Within DFT-HSE06, the (110) surface of PtCu2Al in F-43m (8.4 Å film) is found to have a computed Eg of 0.00 eV.
the monoclinic CuZnGaSe3 (010) surface in Cm (4.0 Å thick) was studied in DFT-PBEsol, where its computed Eg^dir equals 1.475 eV.
Within DFT-PBEsol, the (11-20) surface of RuRh2Pd in R-3m (6.7 Å film) is found to have a specific surface energy of 2.74 J m-2.
Within DFT-PBEsol, a manganese dopant on a magnesium site (Mn_Mg) in orthorhombic CaMg2Rh in Pnma (substitution level 1/16) is found to have a mean density of states in a window of roughly ±0.4 eV centred on EF of 0.501 states/eV per atom, a spin polarization around the Fermi energy of -4.13 %, a net μ_spin per cell of 4.015 μ_B and a largest single-site spin moment (m_max) of 3.773 μ_B.
Mg2SnSiN4 in P21 was studied in AM05, where its computed widest DOS gap near the Fermi level EF equals 2.390 eV and its computed ε(lowest unoccupied) − ε(highest occupied) equals 2.390 eV.
Cu substituting for Ag in Pd5Au4Ag2 in P-1 (1 in 6) was studied in DFT-r2SCAN, where its ΔE_sub equals 0.12 eV.
Within EAM (force field), TiAl2Cu2 in R-3m (remark: doubtful: the cell and its end members may not have kept one structure) is found to have a mixing energy relative to TiCu4 and TiAl4 in the I4/m structure of -57.60 meV per atom.
SrAlInGe2O8 in P3 was studied in MACE-MPA-0 (machine-learned potential), where its ΔEf equals -2.28 eV atom⁻¹.
Within BLYP, a ruthenium dopant on a silicon site (Ru_Si) in orthorhombic magnesium orthosilicate (Mg2SiO4) in Cmc2_1 (substitution level 1/6) is found to have a net μ_spin per cell of 1.999 μ_B.
monoclinic In5GaAl4P6Sb4 in Cm was studied in PET-OMat-S (machine-learned potential), where its compression modulus equals 53 GPa.
A neutral scandium monovacancy (V_Sc) in tetragonal MgSc2Ni in P4/mmm (supercell size: 32 atoms) was studied in r2SCAN+rVV10, where its mean density of states in a window of roughly ±0.4 eV centred on EF equals 0.675 states/eV per atom.
The (101) surface of B11 TiAg in P4/nmm (5.4 Å film) was studied in HISS, where its work function equals 3.83 eV.
A mercury dopant on an indium site (Hg_In) (site 2 of 2) in monoclinic TlIn4I5 in C2/m (substitution level 1/12) was studied in DFT-r2SCAN, where its a equals 8.402 Å, its length of lattice vector b equals 5.003 Å, its lattice parameter c equals 20.24 Å, its ⟨d⟩ from the doped site to its 6 NNs equals 3.661 Å and its lattice volume change on a per-atom basis equals -1.754 %.
Within SevenNet-0 (machine-learned potential), AuNi3In in C2/m is found to have a θD from the mean sound velocity of 198.1 K.
the tetragonal Pd7AlGe2 (100) surface in I4/mmm (6.0 Å thick) was studied in HISS, where its computed Eg equals 0.00 eV.
A neutral tellurium monovacancy (V_Te) in a sheet of RhTeBr (supercell size: 36 atoms, reference: pure elements) was studied in DFT-PBEsol (remark: doubtful), where its defect formation enthalpy ΔHf equals 3.43 eV.
monoclinic CsHg2TlTe2Se2 in C2 was studied in vdW-DF2, where its computed Eg equals 1.17 eV.
Within PBEsol+DMFT, monoclinic Cr2Ga2SeS5 in Cm is found to have a max. long-lived d moment (PM state) of 3.163 μ_B and a largest instantaneous d-shell moment m_inst of 3.369 μ_B.
Within r2SCAN+SOC, a scandium dopant on a nickel site (Sc_Ni) in trigonal Ni2In3 in P-3m1 (5.56% Sc-doped) is found to have a mean density of states in a window of roughly ±0.4 eV centred on EF of 0.338 states/eV per atom.
Ga3Al2As2P3 in F222 was studied in DFT-r2SCAN, where its directionally averaged hole effective mass (harmonic mean) equals 0.243 m0.
Within DFT-r2SCAN, HfTiGe in I4/mmm is found to have a cell volume per atom of 17.6 A^3/atom.
Within DFT (LDA), monoclinic Ti2Zr2Se7Te in Pm is found to have a mean density of states in a window of roughly ±0.4 eV centred on EF of 0.320 states/eV per atom.
Within BLYP, a neutral ruthenium monovacancy (V_Ru) in cubic Y2RuNi in Fm-3m (supercell size: 32 atoms) is found to have a mean density of states in a window of roughly ±0.4 eV centred on EF of 0.619 states/eV per atom.
Within MS-PBEl, rhombohedral Y2PTe in R3m (remark: doubtful: it includes the strain energy of another functional's geometry) is found to have a ΔEf of -1.62 eV atom⁻¹.
Hf2RuRh in Fm-3m was studied in DFT-PBEsol, where its mean density of states in a window of roughly ±0.4 eV centred on EF equals 0.729 states/eV per atom.
Within optB88-vdW, a gallium dopant on a ruthenium site (Ga_Ru) in tetragonal Ru2Al3 in I4/mmm (substitution level 1/18) (remark: doubtful: it includes the strain energy of another functional's geometry) is found to have a ΔE_sub of 1.59 eV.
Within DFT-r2SCAN, the orthorhombic CsRbAuP (010) surface in Ama2 (15.2 Å thick) is found to have a work function of 1.98 eV.
Within DFT-PBEsol, trigonal Cd2Hg2SSe3 in P3m1 is found to have a lowest q = 0 optical phonon frequency ν_opt (minus sign if imaginary) of 20.97 cm^-1.
Within DFT-HSE06, neutral silver on the copper site (Ag_Cu) in monoclinic Ag5Cu2 in C2/m (supercell size: 35 atoms) is found to have a mean density of states in a window of roughly ±0.4 eV centred on EF of 0.238 states/eV per atom.
YScAl2O6 in Pmn21 was studied in HSE06+BSE, where its Eb^exc of the direct-exciton ground state equals 0.941 eV, its first bright exciton energy EX equals 5.963 eV and its index of refraction at 589 nm (excitons included) equals 2.047.
monoclinic Ni2Sn2Sb in P2_1/m was studied in DFT-r2SCAN, where its ΔEf equals -0.06 eV atom⁻¹.
CoRhPtAl4 in C2/m was studied in DFT-PBEsol, where its ΔEf equals -0.78 eV atom⁻¹.